Computed values

crystal, symmetry, case, functional, remark, surface energy per unit area [J/m^2]
(1-10)-oriented C2H6B2F2 surface, #2, -, r²SCAN+D4, -, 0.09
(1-11)-oriented KMoOCl2F3 surface, #2, -, r²SCAN+rVV10, -, 0.17
Na2BiSbS4, P21/m, (011) surface, r2SCAN meta-GGA, -, 0.30
NbNOF6, P42cm, (211) surface, r²SCAN+rVV10, -, 0.23
(100)-oriented Hf2TiPt3Zn3 surface, #62, -, r2SCAN meta-GGA, perhaps lowered by a distortion, 1.80
(107)-oriented Ga2Te3 surface, #122, -, r²SCAN+rVV10, -, 0.49
(1-31)-oriented Cs6Ta5ReOCl4F30 surface, #1, -, r²SCAN+rVV10, perhaps lowered by a distortion, 0.19
(11-21)-oriented Mn3Co3Ge2Si surface, #189, -, r2SCAN meta-GGA, -, 1.48
(101)-oriented PbTb5Te5 surface, #12, -, r²SCAN+rVV10, -, 0.64
(100)-oriented InRhTeO6 surface, #102, -, r2SCAN meta-GGA, -, 1.41
(100)-oriented ScGaTi2TaSbO12 surface, #8, -, r2SCAN meta-GGA, -, 1.09
SnGeSi2, I212121, (001) surface, r2SCAN meta-GGA, -, 1.10
(011)-oriented CaDy2Ta2WN6 surface, #20, -, r2SCAN meta-GGA, -, 2.07
(102)-oriented AgCuCdSiSe4 surface, #82, -, r2SCAN meta-GGA, -, 0.40
(310)-oriented cubic K2Sn2O3 surface, -, -, r²SCAN+rVV10, may be polar, 0.70
(100)-oriented CdBe5Se6 surface, #115, -, r2SCAN meta-GGA, -, 0.48